{"formula": "4H-SiC", "case": "nearest-neighbor V_C–F_C pair, 4H, q = +2, C1 defect symmetry", "xc": "PBEsol at r²SCAN's lattice", "F–Si separation averaged over 2 neighbours of the defect's fluorine atom (96-site supercell, single-k-point sampling) [Å]": 1.938}